{"formula": "LiInO2", "sg": "R-3m, #166", "xc": "MACE-MPA-0 (machine-learned potential)", "volume [Å³ per atom]": 11.3}
{"formula": "K2La2SiC3O12", "sg": "Pm, #6", "xc": "PET-OMat-S (machine-learned potential)", "volume [Å³ per atom]": 14.7}
{"formula": "InS", "sg": "P6_3/mmc, #194", "xc": "DFT-r2SCAN", "density of states within about 0.2 eV of the Fermi level [states/eV per atom]": 0.318}
{"formula": "Cd4SSeTe2", "sg": "C2/m, #12", "xc": "MACE-MPA-0 (machine-learned potential)", "bulk modulus [GPa]": 47}